## tetragonal BaZn₂Sn₂ in I4/mmm
r2SCAN results
Zn–Sn nearest-neighbor distance: 2.76 angstrom
Ba–Zn nearest-neighbor distance: 3.70 angstrom

## hexagonal Hf₃Zr₃CuSb₂ in P-62m
r2SCAN results
Zr–Cu nearest-neighbor distance: 2.64 angstrom
Zr–Sb nearest-neighbor distance: 2.97 angstrom
Hf–Sb nearest-neighbor distance: 3.00 angstrom

## tetragonal Ni₃Au₄ in I4/mmm
r2SCAN results
first-neighbor distance r(Ni–Ni): 2.39 angstrom
Ni–Au nearest-neighbor distance: 2.64 angstrom

## cubic BaSn₂ in Fd-3m
r2SCAN results
first-neighbor distance r(Sn–Sn): 3.24 angstrom
Ba–Sn nearest-neighbor distance: 3.80 angstrom